{"compound": "CaNiSi₃", "space_group": "I4mm", "method": "PET-OMat-S (machine-learned potential)", "E_f [eV per atom]": -0.48}
{"compound": "HfNb₂Mo₈", "space_group": "C2/m", "method": "DFT-HSE06", "remark": "doubtful: it includes the strain energy of another functional's geometry", "E_f [eV per atom]": -0.06}
{"compound": "TaNb₂HfO₈", "space_group": "Pmmm", "method": "DFT-r2SCAN", "E_f [eV per atom]": -3.04}
{"compound": "Cs₂KInF₄", "space_group": "Cm", "method": "PET-MAD-S 1.6+D3(BJ) (machine-learned potential)", "E_f [eV per atom]": -2.67}